DFT results

1. In-Ga-Zn oxide (amorphous, 4:2:3 metal atomic ratio), Zn atom (bonded to 4 O at 1.86 to 2.02 Å), defect-free, melt-quenched sample 2: LAK on r2SCAN geometries (remark: such values missed their lab check; a learned potential made the glass) nuclear quadrupole coupling constant C_Q of ⁶⁷Zn -27.4 MHz
2. a-InGaZnO4, Zn atom (neighbours O at 1.97, 1.99, 2.02, 2.23 and 2.33 Å; nearest metal Zn at 2.78 Å; 3.89 Å from the defect) at interstitial H (charge +1; as a hydroxyl; nearest metals Ga at 2.3 Å, Ga at 2.4 Å, Zn at 2.6 Å, Zn at 2.6 Å and Ga at 2.9 Å): HSE06 on r2SCAN geometries (remark: such values missed their lab check; a learned potential made the glass) nuclear quadrupole coupling constant C_Q of ⁶⁷Zn 18.3 MHz, η_Q 0.04
3. In-Ga-Zn oxide (amorphous, 5:1:6 metal atomic ratio), Zn atom (bonded to 4 O; 3.81 Å from the defect) at an O vacancy holding one H (charge +1; as H on metal; the missing O was bonded to 2 In and 2 Zn; nearest metals Zn at 2.0 Å, In at 2.3 Å, Zn at 2.4 Å, In at 2.5 Å and Zn at 2.9 Å): LAK on r2SCAN geometries (remark: such values missed their lab check; a learned potential made the glass) nuclear quadrupole coupling constant C_Q of ⁶⁷Zn 17.5 MHz
4. In-Ga-Zn oxide (amorphous, 1:3:6 metal atomic ratio), Zn atom (bonded to 4 O; 3.32 Å from the defect) at an O vacancy (charge +2; the missing O was bonded to 2 In, 1 Ga and 1 Zn; nearest metals In at 2.0 Å, Zn at 2.2 Å, Ga at 2.3 Å, In at 2.7 Å and Zn at 3.3 Å): LAK on r2SCAN geometries (remark: such values missed their lab check; a learned potential made the glass; includes a lasting rearrangement of the glass) nuclear quadrupole coupling constant C_Q of ⁶⁷Zn 23.7 MHz